Computed values

r2SCAN gives a sheet of NiV2F12 (P-1) (2 layers) an ionization potential of 8.43 eV. HSE06 gives the (1 0 0) surface of tetragonal CdZn4S3Se2 (I-4m2) (5.9 Å thin film) an ionization potential of 6.03 eV. LDA predicts that the (11-20) surface of rhombohedral MgCdTe2 (R3m) (6.9 Å thin film) has an ionization potential of 5.62 eV. r2SCAN predicts that the (1 1 0) surface of tetragonal SnGe3 (I-42d) (10.4-Å-thick slab passivated with hydrogen) has an ionization potential of 4.50 eV.